Simulation summary

| crystal | case | theory | lowest Wiberg bond order from Cu to the ligand's ring N | highest Wiberg bond order from Cu to the ligand's ring N | Cu–hydroxido Wiberg BO | Cu–O_w Wiberg bond index (min) | greatest Cu–O_w Wiberg index among the water ligands |
|---|---|---|---|---|---|---|---|
| aqueous species Cu(C₃H₄N₂)₂(OH)(H₂O)₂⁺ | square pyramidal, doublet, ligand bound by 2 ring N, protonated at ring N ×2; ligand, in any protonation state: pyrazole | ωB97M-V/SMD//B3LYP-D4 with no outer waters | 0.21 | 0.24 | 0.31 | 0.05 | 0.15 |